At the r2SCAN+U+rVV10 level, the lithium strontium manganese bromide LiSrMnBr6 (P312, #149) shows a magnetisation of 0.18 T and a spin polarisation at Fermi level of 100 %.
At the r2SCAN+U level, the calcium bismuth chromium oxide CaBiCrO5 (Pbca, #61) shows a magnetisation of 0.10 T.
At the r2SCAN+U level, Mg3Mn5O4(BO3)4 (P1, #1) shows a magnetisation of 0.21 T.
According to r2SCAN+U, the silver neptunium fluoride Ag3NpF8 (I4/mmm, #139) has a magnetisation of 0.13 T and a spin polarisation at Fermi level of 100 %.
At the r2SCAN+U+rVV10 level, the potassium copper iron chloride KCuFeCl5 (C2/c, #15) shows a magnetisation of 0.30 T.
At the r²SCAN level, the Sr-Au-Zn compound Sr5Au2Zn (I4/mcm, #140) shows a magnetisation of 0.003 T and a spin polarisation at Fermi level of -10 %.
At the r2SCAN+U level, the sodium uranium fluoride NaUF6 (Fm-3m, #225) shows a magnetisation of 0.070 T.
According to r²SCAN, the strontium ruthenium oxide Sr3RuO6 (R-3, #148) has a magnetisation of 0.15 T and a spin polarisation at Fermi level of 100 %.
At the r²SCAN level, the manganese cobalt rhodium silicide MnCoRhSi (F-43m, #216) shows a magnetisation of 1.20 T and a spin polarisation at Fermi level of 96 %.
At the r2SCAN+U level, the barium plutonium oxide Ba6PuO8 (Fm-3m, #225) shows a magnetisation of 0.14 T.
According to r²SCAN, the Rh-Pt-Ga compound Rh5PtGa4 (P4/mmm, #123) has a magnetisation of 0.051 T and a spin polarisation at Fermi level of -27 %.
According to r²SCAN, the Sc-Zr-Fe-Bi compound Sc3Zr3FeBi2 (P-62m, #189) has a magnetisation of 0.066 T and a spin polarisation at Fermi level of 36 %.